Computed values

Compound & Space group & Case & Method & Result \\
\hline
Sc3FeC4 & Immm & no spin & r2SCAN & mass density 4.49 g/cc; E$_{coh}$ 6.37 eV/atom; D(E$_F$) 0.385 per eV per atom \\
Al3 Cu1 O5 & P2$_1$/c, monoclinic & - & r2SCAN & mass density 4.35 g/cc; energy above the convex hull of competing phases 34 meV atom⁻¹; E$_{coh}$ 6.03 eV/atom \\
Na1 O5 Os1 Si1 & C2/c, monoclinic & - & HSE06 & computed band gap E$_g$ 2.31 eV \\
Ba1 Mn2 P2 & I4/mmm, tetragonal & - & r2SCAN & ΔE$_f$ -1.05 eV/atom \\
Mn2 Rh2 S5 & Pbcn, orthorhombic & - & r2SCAN+rVV10 & net magnetization 0.00 Bohr magnetons per atom \\
Al4 Mo6 O15 & R$\bar{3}$c, rhombohedral & - & r2SCAN+U & ΔE$_f$ -2.48 eV/atom \\
As2 Sb4 Te3 & P$\bar{3}$m1, trigonal & - & r2SCAN+rVV10 & volume per atom 28.8 Å^3/atom \\
Al1 B2 Ba2 F14 Li1 & R3, rhombohedral & - & r2SCAN & volume per atom 13.2 Å^3/atom \\